Computed values

Formula  Symmetry  System  Method  Result
WMoSi4  Cmme  +1% biaxial strain in the (010) plane  rVV10  DOS within ~0.4 eV of EF 0.122 states/eV per atom
PbSnBr2I2  R3m  -  rev-vdW-DF2  electron effective mass m* 0.36 mₑ
MoCrO4  Cmm2  +2% uniaxial strain along [100]  r2SCAN  net magnetization 0.00 Bohr magnetons per atom
antiperovskite Sc3BPb  -  -  r²SCAN+rVV10  compression modulus 85 GPa
CoPd  P-6m2  -2.4% uniaxial strain parallel to [11-20]  MEAM (force field)  strain energy 5.095 meV atom⁻¹; uniaxial stress (tension positive) -5.458 GPa
W2NbCN2  P3m1  -  PET-OMAD-S (machine-learned potential)  lowest zone-centre optic mode frequency (negative when imaginary) 103.0 cm^-1
Li3FeN2  Ibam  +1.8% shear strain between [001] and [100]  PBE  mean nearest-neighbor separation 1.990 Å; minimum distance from N to its nearest neighbors 1.906 Å; d_max from N to its first coordination shell 2.177 Å
ZrTaNb2N4  Pmm2  -1% biaxial strain in the (001) plane  r2SCAN  atomic volume 10.8 A^3/atom
HfSnSe4  -  sheet, -1% uniaxial strain along a shortest lattice vector  optB86b-vdW  DOS within ~0.2 eV of EF 0.195 states/eV per atom
Ga2InBAs4  Pm  -  HSE06  computed bandgap 0.44 eV
TaNb2C3  Immm  sheared by +1.5% between the [010] and [100] axes  r2SCAN  computed bandgap 0.00 eV
PtS2  P-3m1  -  PBE+D3(BJ)  second-order elastic constant C44 49.10 GPa; νH 0.183